Within HSE06 on r2SCAN geometries, an O atom (neighbours Zn at 1.95 Å (which has 4 O), Zn at 1.99 Å (4 O), Zn at 2.06 Å (4 O), In at 2.22 Å (4 O); 2.88 Å from the defect) at an O vacancy holding one H (charge 0; as H on metal; the missing O was bonded to 1 In and 3 Zn; nearest metals In at 1.9 Å, Zn at 1.9 Å, In at 2.4 Å, In at 2.6 Å and Zn at 3.2 Å) in amorphous oxide of In and Zn in the atomic ratio 1:2 (remark: not checked against measurements; a learned potential made the glass; it may ionize in a larger cell; this form is never the stable one in HSE06) is found to have an isotropic ¹⁷O hyperfine coupling of -50.8 MHz, a principal ¹⁷O hyperfine value (smallest in size) of -41.3 MHz, a principal ¹⁷O hyperfine value (middle in size) of -41.3 MHz and a principal ¹⁷O hyperfine value (largest in size) of -69.8 MHz.
Within r2SCAN, an O atom (neighbours Zn at 1.86 Å (which has 3 O), Zn at 2.06 Å (5 O), Zn at 2.08 Å (4 O), Zn at 2.18 Å (4 O); 3.28 Å from the defect) at an O vacancy (charge +1; the missing O was bonded to 2 In and 2 Zn; nearest metals Zn at 2.0 Å, In at 2.1 Å, In at 2.3 Å, Zn at 2.5 Å and In at 3.2 Å) in amorphous multicomponent oxide with In, Ga and Zn cations in a mole ratio of 1:1:2 (remark: not checked against measurements; a learned potential made the glass; this form is never the stable one in HSE06) is found to have an isotropic ¹⁷O hyperfine coupling of -25.0 MHz, a principal ¹⁷O hyperfine value (smallest in size) of -17.9 MHz, a principal ¹⁷O hyperfine value (middle in size) of -18.3 MHz and a principal ¹⁷O hyperfine value (largest in size) of -38.7 MHz.
Within HSE06 on r2SCAN geometries, an O atom (neighbours Ga at 1.90 Å (which has 4 O), Zn at 2.09 Å (4 O), In at 2.14 Å (4 O), In at 2.58 Å (6 O); 4.12 Å from the defect) at an O vacancy holding one H (charge 0; as H on metal; the missing O was bonded to 1 In, 1 Ga and 1 Zn; nearest metals Zn at 1.8 Å, In at 2.4 Å, Ga at 2.8 Å, In at 3.2 Å and Zn at 3.4 Å) in amorphous InGaZnO4 of low density (5.53 g/cm³) (remark: not checked against measurements; a learned potential made the glass; it may ionize in a larger cell; this form is never the stable one in HSE06) is found to have an isotropic ¹⁷O hyperfine coupling of -74.4 MHz, a principal ¹⁷O hyperfine value (smallest in size) of -65.1 MHz, a principal ¹⁷O hyperfine value (middle in size) of -65.4 MHz and a principal ¹⁷O hyperfine value (largest in size) of -92.8 MHz.
An O atom (neighbours Ga at 1.86 Å (which has 4 O), Ga at 1.86 Å (3 O), Ga at 1.90 Å (4 O); 3.14 Å from the defect) at an O vacancy holding one H (charge 0; as H on metal; the missing O was bonded to 3 Ga; nearest metals Ga at 1.6 Å, Ga at 1.8 Å, Ga at 2.0 Å, Ga at 3.2 Å and Ga at 3.4 Å) in amorphous Ga2O3 was studied in LAK on r2SCAN geometries (remark: not checked against measurements; a learned potential made the glass; this form is never the stable one in HSE06), where its isotropic ¹⁷O hyperfine coupling equals -63.9 MHz, its principal ¹⁷O hyperfine value (smallest in size) equals -55.0 MHz, its principal ¹⁷O hyperfine value (middle in size) equals -55.4 MHz and its principal ¹⁷O hyperfine value (largest in size) equals -81.4 MHz.
Within HSE06 on r2SCAN geometries, an O atom (neighbours Ga at 1.86 Å (which has 3 O), Ga at 1.87 Å (4 O), Zn at 2.05 Å (4 O); 2.74 Å from the defect) at an O vacancy (charge +1; the missing O was bonded to 3 Ga; nearest metals Ga at 1.5 Å, Ga at 1.9 Å, Ga at 2.2 Å, Ga at 3.2 Å and Ga at 3.6 Å) in amorphous oxide of Ga and Zn in the atomic ratio 5:1 (remark: not checked against measurements; a learned potential made the glass; this form is never the stable one in HSE06) is found to have an isotropic ¹⁷O hyperfine coupling of -65.0 MHz, a principal ¹⁷O hyperfine value (smallest in size) of -49.0 MHz, a principal ¹⁷O hyperfine value (middle in size) of -49.0 MHz and a principal ¹⁷O hyperfine value (largest in size) of -97.0 MHz.
An O atom (neighbours Ga at 1.80 Å (which has 4 O), Ga at 1.81 Å (3 O); 3.43 Å from the defect) at an O vacancy holding one H (charge 0; as H on metal; the missing O was bonded to 1 Ga and 3 Zn; nearest metals Zn at 1.7 Å, Zn at 2.0 Å, Ga at 2.2 Å, Zn at 2.7 Å and Ga at 3.3 Å) in amorphous Ga-Zn oxide (Ga:Zn = 1:1) was studied in r2SCAN (remark: not checked against measurements; a learned potential made the glass; this form is never the stable one in HSE06), where its isotropic ¹⁷O hyperfine coupling equals -35.4 MHz, its principal ¹⁷O hyperfine value (smallest in size) equals -15.5 MHz, its principal ¹⁷O hyperfine value (middle in size) equals -16.2 MHz and its principal ¹⁷O hyperfine value (largest in size) equals -74.7 MHz.
Within r2SCAN, an O atom (neighbours Ga at 1.82 Å (which has 3 O), Zn at 1.94 Å (4 O), In at 2.14 Å (6 O); 2.84 Å from the defect) at an O vacancy (charge +1; the missing O was bonded to 3 Ga; nearest metals Ga at 1.7 Å, Ga at 2.0 Å, Ga at 2.1 Å, Ga at 2.8 Å and Ga at 3.4 Å) in amorphous multicomponent oxide with In, Ga and Zn cations in a mole ratio of 1:4:1 (remark: not checked against measurements; a learned potential made the glass; this form is never the stable one in HSE06) is found to have an isotropic ¹⁷O hyperfine coupling of -52.7 MHz, a principal ¹⁷O hyperfine value (smallest in size) of -42.2 MHz, a principal ¹⁷O hyperfine value (middle in size) of -42.7 MHz and a principal ¹⁷O hyperfine value (largest in size) of -73.2 MHz.
Within HSE06 on r2SCAN geometries, an O atom (neighbours Zn at 1.93 Å (which has 4 O), Ga at 1.99 Å (5 O), In at 2.15 Å (5 O), In at 2.21 Å (4 O); 3.57 Å from the defect) at an O vacancy holding one H (charge 0; as H on metal; the missing O was bonded to 1 In and 2 Ga; nearest metals Ga at 1.9 Å, In at 2.6 Å, Ga at 2.7 Å, In at 3.0 Å and In at 3.6 Å) in amorphous multicomponent oxide with In, Ga and Zn cations in a mole ratio of 1:2:1 (remark: not checked against measurements; a learned potential made the glass; this form is never the stable one in HSE06) is found to have an isotropic ¹⁷O hyperfine coupling of -57.7 MHz, a principal ¹⁷O hyperfine value (smallest in size) of -46.9 MHz, a principal ¹⁷O hyperfine value (middle in size) of -47.2 MHz and a principal ¹⁷O hyperfine value (largest in size) of -79.0 MHz.
An O atom (neighbours Zn at 2.03 Å (which has 4 O), Zn at 2.03 Å (4 O), In at 2.15 Å (5 O), In at 2.15 Å (4 O); 3.0 Å from the defect) at an O vacancy (charge +1; the missing O was bonded to 3 In and 1 Zn; nearest metals In at 2.3 Å, Zn at 2.5 Å, In at 2.5 Å, In at 2.6 Å and In at 3.0 Å) in amorphous multicomponent oxide with In, Ga and Zn cations in a mole ratio of 1:3:6 was studied in r2SCAN (remark: not checked against measurements; a learned potential made the glass; it may ionize in a larger cell; this form is never the stable one in HSE06), where its isotropic ¹⁷O hyperfine coupling equals -135 MHz, its principal ¹⁷O hyperfine value (smallest in size) equals -123 MHz, its principal ¹⁷O hyperfine value (middle in size) equals -124 MHz and its principal ¹⁷O hyperfine value (largest in size) equals -157 MHz.
An O atom (neighbours Ga at 1.83 Å (which has 4 O), Zn at 1.90 Å (5 O), Zn at 1.94 Å (4 O); 2.51 Å from the defect) at interstitial H (charge 0; as H on metal; nearest metals Zn at 1.7 Å, Zn at 1.9 Å, Zn at 2.9 Å, Zn at 3.0 Å and Ga at 3.1 Å) in amorphous oxide of Ga and Zn in the atomic ratio 1:2 was studied in LAK on r2SCAN geometries (remark: a learned potential made the glass; this form is never the stable one in HSE06), where its isotropic ¹⁷O hyperfine coupling equals -45.0 MHz, its principal ¹⁷O hyperfine value (smallest in size) equals -16.0 MHz, its principal ¹⁷O hyperfine value (middle in size) equals -16.0 MHz and its principal ¹⁷O hyperfine value (largest in size) equals -103 MHz.
An O atom (neighbours Ga at 1.87 Å (which has 4 O), Zn at 1.96 Å (4 O), In at 2.20 Å (5 O); H at 2.24 Å; 2.24 Å from the defect) at an O vacancy holding two H (charge +1; as two H on metals; the missing O was bonded to 1 In, 1 Ga and 1 Zn; nearest metals Zn at 1.7 Å, Ga at 2.0 Å, In at 2.3 Å, Ga at 2.8 Å and Zn at 3.6 Å) in amorphous multicomponent oxide with In, Ga and Zn cations in a mole ratio of 2:1:1 was studied in r2SCAN (remark: a learned potential made the glass; the structure isn't a minimum in HSE06; this form is never the stable one in HSE06), where its isotropic ¹⁷O hyperfine coupling equals -24.5 MHz, its principal ¹⁷O hyperfine value (smallest in size) equals -6.7 MHz, its principal ¹⁷O hyperfine value (middle in size) equals -6.9 MHz and its principal ¹⁷O hyperfine value (largest in size) equals -60.0 MHz.
Within LAK on r2SCAN geometries, an O atom (neighbours Ga at 1.81 Å (which has 4 O), Ga at 1.87 Å (5 O), Zn at 2.13 Å (4 O); 2.39 Å from the defect) at interstitial H (charge 0; as H on metal; nearest metals Zn at 1.8 Å, Zn at 1.9 Å, Zn at 2.8 Å, Zn at 3.1 Å and Ga at 3.3 Å) in amorphous oxide of Ga and Zn in the atomic ratio 2:1 (remark: a learned potential made the glass; this form is never the stable one in HSE06) is found to have an isotropic ¹⁷O hyperfine coupling of -39.4 MHz, a principal ¹⁷O hyperfine value (smallest in size) of -29.7 MHz, a principal ¹⁷O hyperfine value (middle in size) of -30.0 MHz and a principal ¹⁷O hyperfine value (largest in size) of -58.4 MHz.
An O atom (neighbours Zn at 1.89 Å (which has 3 O), Zn at 1.95 Å (4 O), Zn at 1.99 Å (4 O), Zn at 2.19 Å (4 O); 2.89 Å from the defect) at an O vacancy holding one H (charge 0; as H on metal; the missing O was bonded to 4 Zn; nearest metals Zn at 1.5 Å, Zn at 2.3 Å, Zn at 2.9 Å, Zn at 3.1 Å and Zn at 3.2 Å) in amorphous multicomponent oxide with In, Ga and Zn cations in a mole ratio of 1:1:4 was studied in r2SCAN (remark: not checked against measurements; a learned potential made the glass; it may ionize in a larger cell; this form is never the stable one in HSE06), where its isotropic ¹⁷O hyperfine coupling equals -46.3 MHz, its principal ¹⁷O hyperfine value (smallest in size) equals -38.0 MHz, its principal ¹⁷O hyperfine value (middle in size) equals -38.7 MHz and its principal ¹⁷O hyperfine value (largest in size) equals -62.1 MHz.
An O atom (neighbours Ga at 1.83 Å (which has 3 O), Ga at 1.83 Å (4 O), In at 2.19 Å (5 O); 3.41 Å from the defect) at an O vacancy holding one H (charge 0; as H on metal; the missing O was bonded to 1 In and 2 Ga; nearest metals Ga at 1.6 Å, Ga at 1.9 Å, In at 2.5 Å, Zn at 3.3 Å and In at 3.5 Å) in amorphous multicomponent oxide with In, Ga and Zn cations in a mole ratio of 1:3:2 was studied in r2SCAN (remark: not checked against measurements; a learned potential made the glass; it may ionize in a larger cell; this form is never the stable one in HSE06), where its isotropic ¹⁷O hyperfine coupling equals -48.0 MHz, its principal ¹⁷O hyperfine value (smallest in size) equals -37.5 MHz, its principal ¹⁷O hyperfine value (middle in size) equals -37.8 MHz and its principal ¹⁷O hyperfine value (largest in size) equals -68.5 MHz.